Simulation summary

When interstitially incorporated Re in amorphous TiSi (largest interstitial voids as initial sites, relaxed, arithmetic mean over sites) is calculated with r2SCAN (remark: not checked against measurements; a learned potential made the glass), the heat of solution relative to bulk Re is -0.02 eV.
When Pt replacing N (Pt_N) in Mo₂N (I4₁/amd, No. 141) is calculated with PBEsol on r2SCAN geometries (remark: not checked against measurements; the host's order may not be its lowest; the perfect host can distort, which makes this less sure), the dissolution energy of Pt with bulk Pt and N₂ as reference states is 6.37 eV.
We ran optB86b-vdW on r2SCAN geometries on Fe on Ti's site in Ti3SiC2 (P63/mmc) (the lowest of the inequivalent sites) (remark: not checked against measurements) and found that its solution energy of Fe relative to bulk Fe and bulk Ti is 2.39 eV.
We ran RPBE on rescaled r2SCAN geometries on interstitial S in Ni3Al (Pm-3m) (most stable site, S next to 6 Ni, S taken from S2 gas) (remark: not checked against measurements; run without spin, though r2SCAN would give the crystal moments) and found that its heat of solution without zero-point correction is 0.69 eV and its E_sol incl. r2SCAN ZPE is 0.76 eV.
When interstitially incorporated Ag in amorphous LaAlO₃ (charge state +1, EF at midgap, averaged over the lowest-energy site of each cell) is calculated with HSE06 on r2SCAN geometries (remark: not checked against measurements; a learned potential made the glass), the E_sol (ref. free Ag atom) is -1.17 eV.
We ran rev-vdW-DF2 on r2SCAN+rVV10 geometries on one Xe atom in amorphous phase of GeS₂ (deepest energy well in a single cell, centered 2.87 Å from the closest atom of the undisturbed matrix, with a closest contact of 3.55 Å between Xe and S) (remark: not checked against measurements; a learned potential made the glass) and found that its dissolution energy (referenced to the free gas, negative if favorable) is 0.02 eV.
We ran RPBE on rescaled r2SCAN geometries on the bound P–vacancy pair, with the vacancy on the C site, in TiC (Fm3̄m, No. 225) (relative to the defect-free crystal, P adjacent to 6 Ti, PH₃ as P source and H₂ as by-product, pure C as reservoir for the removed C) (remark: not checked against measurements) and found that its heat of solution without zero-point correction is 1.16 eV and its E_sol incl. r2SCAN ZPE is 1.01 eV.
When low-density amorphous SiO₂ with a single Co interstitial (charge state +2, EF at midgap, averaged over the lowest-energy site of each cell) is calculated with r2SCAN+rVV10 on r2SCAN geometries (remark: not checked against measurements; the glass is a bond-switching model), the heat of solution relative to bulk Co is 4.17 eV and the E_sol (ref. free Co atom) is -0.72 eV.
We ran DD-PBE0 on r2SCAN geometries on interstitially incorporated Rh in amorphous ZrSiO₄ (charge state -1, EF at midgap, averaged over the lowest-energy site of each cell) (remark: not checked against measurements; a learned potential made the glass) and found that its E_sol (ref. free Rh atom) is -0.55 eV.
When Zn replacing N (Zn_N) in TaN (P6̄2m, No. 189) (Δμi ≤ 0 and vacancy E_f ≥ 0 as the only bounds on the rich limits, no limits from other compounds) is calculated with RPBE on r2SCAN geometries (remark: not checked against measurements; may not be converged with the cell's size), the Zn impurity formation energy in the Ta-rich limit, referenced to bulk Zn is 5.35 eV and the Zn impurity formation energy in the N-rich limit, referenced to bulk Zn is 7.31 eV.
When interstitially incorporated Co in amorphous ZrSiO₄ (charge state +2, EF at midgap, averaged over the lowest-energy site of each cell) is calculated with HSE06 on r2SCAN geometries (remark: not checked against measurements; a learned potential made the glass), the E_sol (ref. free Co atom) is -4.42 eV.
We ran r2SCAN on the bound Br–vacancy pair, with the vacancy on the Si site, in Ni₂Si (Pnma, No. 62) (relative to the defect-free crystal, Br adjacent to 10 Ni, HBr as Br source and H₂ as by-product, pure Si as reservoir for the removed Si) (remark: not checked against measurements) and found that its heat of solution without zero-point correction is 5.04 eV and its ZPE-corrected solution energy is 5.04 eV.
We ran HSE06 on r2SCAN geometries on an extra Ta atom in amorphous Si2N2O (charge +1, Fermi level at mid-gap, mean over cells' lowest sites) (remark: not checked against measurements; a learned potential made the glass; the guest binds to a flaw of the glass in some cells; the glass settled further in some cells) and found that its E_sol (ref. free Ta atom) is -5.78 eV.
When an extra La atom in amorphous GeO2 (charge +3, Fermi level at mid-gap, mean over cells' lowest sites) is calculated with r2SCAN+rVV10 on r2SCAN geometries (remark: not checked against measurements; a learned potential made the glass), the heat of solution relative to bulk La is -5.82 eV and the E_sol (ref. free La atom) is -10.03 eV.
We ran RPBE on r2SCAN geometries on interstitially incorporated Li in amorphous Ta₅₀C₂₅N₂₅ (largest interstitial voids as initial sites, relaxed, arithmetic mean over sites) (remark: not checked against measurements; a learned potential made the glass; the glass settled further at some sites) and found that its heat of solution relative to bulk Li is -0.44 eV.
When Re replacing Ru (Re_Ru) in Ru₂Al₃ (I4/mmm, No. 139) (Δμi ≤ 0 and vacancy E_f ≥ 0 as the only bounds on the rich limits, no limits from other compounds) is calculated with r2SCAN (remark: not checked against measurements), the Re impurity formation energy in the Ru-rich limit, referenced to bulk Re is 1.85 eV and the Re impurity formation energy in the Al-rich limit, referenced to bulk Re is -0.07 eV.
When interstitial F (Fᵢ) in HfC (Fm3̄m, No. 225) (most stable configuration, F on the site of a displaced C atom, 6 Hf and 1 C neighboring F, host C left off lattice positions, F from HF with H₂ evolution) is calculated with RPBE on rescaled r2SCAN geometries (remark: not checked against measurements), the heat of solution without zero-point correction is 3.30 eV and the E_sol incl. r2SCAN ZPE is 3.25 eV.
When Re replacing Si (Re_Si) in Ni₃Si (Pm3̄m, No. 221) (Δμi ≤ 0 and vacancy E_f ≥ 0 as the only bounds on the rich limits, no limits from other compounds) is calculated with PBEsol on r2SCAN geometries (remark: not checked against measurements), the Re impurity formation energy in the Ni-rich limit, referenced to bulk Re is 0.34 eV and the Re impurity formation energy in the Si-rich limit, referenced to bulk Re is 2.46 eV.
We ran PBEsol on r2SCAN geometries on interstitially incorporated La in amorphous Ti₄₇N₃₃O₂₀ (largest interstitial voids as initial sites, relaxed, arithmetic mean over sites) (remark: not checked against measurements; a learned potential made the glass; the glass settled further at some sites) and found that its heat of solution relative to bulk La is -1.44 eV.
We ran RPBE on r2SCAN geometries on Ta replacing vanadium (Ta_V) in V₂AlC (P6₃/mmc, No. 194) (remark: not checked against measurements) and found that its solution energy of Ta relative to bulk Ta and bulk V is 0.21 eV.
We ran RPBE on r2SCAN geometries on Bi on Nb's site in Nb (Im-3m) (remark: not checked against measurements) and found that its heat of solution of Bi from bulk bismuth is 0.16 eV.
We ran r2SCAN on Ga replacing B (Ga_B) in ZrB₂ (P6/mmm, No. 191) (remark: not checked against measurements; may not be converged with the cell's size) and found that its solution energy of Ga relative to bulk Ga and bulk B is 2.80 eV.
When Ir replacing W (Ir_W) in WN (Pm3̄m, No. 221) (Δμi ≤ 0 and vacancy E_f ≥ 0 as the only bounds on the rich limits, no limits from other compounds) is calculated with optB86b-vdW on r2SCAN geometries (remark: not checked against measurements), the Ir impurity formation energy in the W-rich limit, referenced to bulk Ir is 2.21 eV and the Ir impurity formation energy in the N-rich limit, referenced to bulk Ir is 1.12 eV.
We ran r2SCAN+rVV10 on r2SCAN geometries on an interstitial Y in organosilicate glass (SiCOH) with CH₂ making up a quarter of the inter-silicon bridges (charge state +3, EF at midgap, averaged over the lowest-energy site of each cell) (remark: not checked against measurements; the glass is a bond-switching model) and found that its heat of solution relative to bulk Y is 2.27 eV and its E_sol (ref. free Y atom) is -2.07 eV.